## gaseous Te(iPr)Cl, name: chloro(isopropyl)tellurium
ωB97X-D3(BJ) results
tellurium–carbon distance (centre to ligand): 2.136 Å
Te-Cl internuclear distance: 2.331 Å
C–Te–Cl valence angle: 96 degrees

## gas-phase dissociative ionization e⁻ + Si(NEtMe)(OMe)2 → Si(NEtMe)(OMe)⁺ + OCH3 + 2 e⁻
B2GP-PLYP-D3(BJ)//ωB97X-D3(BJ) results
remark: not checked against measurements
thermochemical reaction threshold ΔE(0 K): 10.59 eV

## bare NiSi(010), in the setting Pnma, whose b is the shortest axis, O atom (bonded to C; one of 4 alike) of intact adsorbed W(CO)6, coverage 0.89 per nm²
PBEsol ΔSCF on r2SCAN+rVV10 geometries results
remark: its lab check passed, but had no case like this; the thin slab distorts; the surface is metastable, as it has a lower form; a bond of the surface opens
Fermi-referenced O 1s XPS binding energy calibrated to a single measured peak: 532.38 eV

## amorphous Si$_3$N$_4$ with 4.3×10¹⁴ cm⁻² NH$_2$ and 4.3×10¹⁴ cm⁻² NH, reaction NH2* + benzaldehyde → N=C7H6* + H2O, surface cell area 1.16 nm²
r2SCAN+rVV10 results
remark: this method missed its lab check on barriers; its edge-sharing tetrahedra may be unusually reactive; one patch of a glass that a learned potential made; the saddle may be that of another motion; the slab has a lower form
activation barrier from the adsorbed state: 1.62 eV
saddle-point energy relative to the isolated reactants: 0.79 eV

## gas-phase reaction Al(acac)I2 → Al(acac)I + I, acac: acetylacetonate
a collision-limit estimate on CCSD(T)//PBE0-D3(BJ) with Lindemann falloff results
remark: not checked against measurements
log10 of an upper bound on the rate constant in s⁻¹ at 300 °C, in 100 Pa of N$_2$: -16.1

## Ne–Os pair (neutral atoms, isolated), lowest electronic state obtained, classical binary collision, repulsive part of the potential only, energy in the centre-of-mass frame
scalar-relativistic r2SCAN results
remark: not checked against measurements
MTCS at 100 eV: 3.34 Å²
MTCS at 300 eV: 2.00 Å²
MTCS at 1000 eV: 1.05 Å²
MTCS at 3000 eV: 0.526 Å²

## unsaturated bond on a Si atom bonded to three O atoms, close to the interface of SiO$_2$ on Si(001), 3.1 Å into the amorphous SiO2 from interface 1, total charge +1, reaction: Si-H + H on an anion → bare Si + H2
HSE results
remark: one path at one site in one model; the H2 is bound to the site; this method missed its lab check
relative energy of the initial configuration (zero: isolated neutral dangling bond + gaseous H$_2$ + hole at the top of the Si valence band): -1.33 eV
E$_{TS}$ − [E(DB⁰) + E(H$_2$, gas) + E(h⁺ at Si VBM)]: -0.19 eV
energy of the final state with respect to the bare neutral dangling bond, a free H$_2$ molecule and a hole at the silicon valence band maximum: -0.41 eV

## Al$_3$B$_2$Ru$_4$ [#123], r2SCAN-relaxed structure
PBEsol + Boltzmann transport with a constant mean free path results
remark: not checked against measurements
relative resistivity change in a transverse magnetic field (orbital effect, averaged over three axes, B times mean free path of 100 T nm): 2.8 %
relative resistivity change in a transverse magnetic field (orbital effect, averaged over three axes, B times mean free path of 1000 T nm): 69 %
orbital contribution to the longitudinal magnetoresistance at Bλ = 100 T nm, averaged over x, y and z: 0.48 %
orbital contribution to the longitudinal magnetoresistance at Bλ = 1000 T nm, averaged over x, y and z: 6.0 %

## amorphous InGaZnO4 of low density (5.24 g/cm³), O atom (bonded to 2 In and 1 Zn; 3.46 Å from the defect) at an O vacancy (charge +2; the missing O was bonded to 2 Ga and 1 Zn; nearest metals Zn at 2.3 Å, Ga at 2.5 Å, Ga at 2.7 Å, In at 3.3 Å and Ga at 3.8 Å)
HSE06 on r2SCAN geometries results
remark: such values missed their lab check; a learned potential made the glass; includes a lasting rearrangement of the glass
electric quadrupole coupling constant C_Q of the O-17 nucleus: 4.05 MHz

## gaseous trifluoroiodomethane (CF3I), C atom (bonded to 3 F and I), isolated molecule
HSE06 ΔSCF on r2SCAN+rVV10 geometries results
C 1s core-electron binding energy (CEBE) relative to vacuum after calibration to a single measured line: 299.21 eV
ΔE$_B$(C 1s) relative to C bound to 4 H in CH$_4$(g): 8.37 eV

## zinc-blende SiGe [F-43m], Fe on Si's site, an ordered alloy, net spin 5 μB at charge -1 and 4 μB at charge -2
DD-r2SCAN results
remark: such values missed their lab check
relaxation energy in charge state -1, from the equilibrium geometry of charge state -2: 0.04 eV
Huang–Rhys factor S for relaxation in charge state -1 from the geometry of charge state -2: 1.8
effective phonon frequency ħΩ for charge state -1 in the -1/-2 configuration coordinate diagram: 23 meV
relaxation energy in charge state -2, from the equilibrium geometry of charge state -1: 0.04 eV
Huang–Rhys factor S for relaxation in charge state -2 from the geometry of charge state -1: 1.8
effective phonon frequency ħΩ for charge state -2 in the -1/-2 configuration coordinate diagram: 23 meV

## Lu,Nb-codoped polar orthorhombic Hf$_{0.5}$Zr$_{0.5}$O$_2$ (Pca2₁) with 12.5% Lu and 12.5% Nb on the cation sites, zero pressure, one Hf$_{12}$Zr$_{12}$Lu$_4$Nb$_4$O$_{64}$ SQS
r2SCAN+rVV10 results
mass per unit volume: 8.241 g/cm³
effective frequency of the polar phonons: 300 1/cm

## 4H-SiC [P63mc], Ni on C's site, on the 2a site with 4 Si neighbours at a mean 1.89 Å, with the pure elements as reservoirs
rev-vdW-DF2 with HSE06 band edges results
remark: not checked against measurements
formation energy ΔE$_f$ with the Fermi level at the center of the bandgap: 4.58 eV
q minimizing the formation energy E$_f$(q) at E$_F$ = E$_g$/2 above the VBM: 1 e

## the gas-phase ligand exchange InCl3 + Zn(C2H5)2 → In(C2H5)Cl2 + Zn(C2H5)Cl
ωB97M-V//ωB97X-D3(BJ) results
remark: not checked against measurements
298 K reaction enthalpy: -66.4 kJ mol⁻¹
ΔG of reaction at 100 °C and 1 bar: -70.1 kJ mol⁻¹
ΔG of reaction at 200 °C and 1 bar: -70.9 kJ mol⁻¹
ΔG of reaction at 300 °C and 1 bar: -71.8 kJ mol⁻¹
ΔG of reaction at 400 °C and 1 bar: -72.6 kJ mol⁻¹

## Mg_i in amorphous Al$_2$SiO$_5$, q = +2, ensemble mean over amorphous models, lowest-energy site in each
r²SCAN results
remark: this method missed its lab check; a learned potential made the glass
nearest-neighbour distance from Mg: 2.07 Å

## C [#227], under uniaxial tension along [111], all other stress components relaxed
r²SCAN results
d$_{min}$(C–C) at peak stress (neighbor pairs of the unstrained lattice): 1.54 Å
maximum C-C distance at maximum stress among pairs that are neighbors at zero strain: 1.79 Å